Computed values

| Crystal | Method | Remark | Formation energy, ΔE<sub>form</sub>, using solid Al, CH<sub>4</sub> gas and H<sub>2</sub> gas as references [eV] |
|---|---|---|---|
| Al(CH3)Cp adsorbed on Al/Ir-terminated IrAl(110) | r2SCAN+rVV10//rev-vdW-DF2 | the same calculation in rev-vdW-DF2 missed its lab check | 3.60 |